Simulation summary

compound & symmetry & functional & result \\
\hline
AlC3N3Cl6 & P-1 & r²SCAN+rVV10 & average atomic basin volume of aluminum from Bader analysis 4.5 Å3; average atomic basin volume of carbon from Bader analysis 5.6 Å3; average atomic basin volume of nitrogen from Bader analysis 14.3 Å3; average atomic basin volume of chlorine from Bader analysis 31.8 Å3 \\
CsBBr3 & Pnnm & r²SCAN+rVV10 & average atomic basin volume of cesium from Bader analysis 36.6 Å3; average atomic basin volume of boron from Bader analysis 5.7 Å3; average atomic basin volume of bromine from Bader analysis 36.2 Å3 \\
triclinic Fe2CoTlCl8 & P-1, #2 & r²SCAN+U+rVV10 & average atomic basin volume of thallium from Bader analysis 32.5 Å3; average atomic basin volume of cobalt from Bader analysis 10.4 Å3; average atomic basin volume of iron from Bader analysis 12.1 Å3; average atomic basin volume of chlorine from Bader analysis 29.3 Å3 \\
LiMn$_{3}$Br$_{8}$ & R$\bar{3}$m & r²SCAN+U+rVV10 & average atomic basin volume of lithium from Bader analysis 3.7 Å3; average atomic basin volume of manganese from Bader analysis 11.6 Å3; average atomic basin volume of bromine from Bader analysis 33.9 Å3 \\
V$_{2}$CSe & P6$_{3}$/mmc & r²SCAN & average atomic basin volume of vanadium from Bader analysis 8.8 Å3; average atomic basin volume of carbon from Bader analysis 11.6 Å3; average atomic basin volume of selenium from Bader analysis 20.0 Å3 \\
Cs$_{2}$LiPS$_{4}$ & Fddd & r²SCAN+rVV10 & average atomic basin volume of cesium from Bader analysis 39.3 Å3; average atomic basin volume of lithium from Bader analysis 3.4 Å3; average atomic basin volume of phosphorus from Bader analysis 10.2 Å3; average atomic basin volume of sulfur from Bader analysis 35.3 Å3 \\
La$_{2}$MgZn$_{5}$ & Cmcm & r²SCAN & average atomic basin volume of lanthanum from Bader analysis 25.8 Å3; average atomic basin volume of magnesium from Bader analysis 13.2 Å3; average atomic basin volume of zinc from Bader analysis 21.9 Å3 \\
GdBi$_{3}$O$_{4}$Cl$_{4}$ & Pmm2 & r²SCAN+rVV10 & average atomic basin volume of gadolinium from Bader analysis 14.8 Å3; average atomic basin volume of bismuth from Bader analysis 18.2 Å3; average atomic basin volume of oxygen from Bader analysis 11.8 Å3; average atomic basin volume of chlorine from Bader analysis 25.8 Å3 \\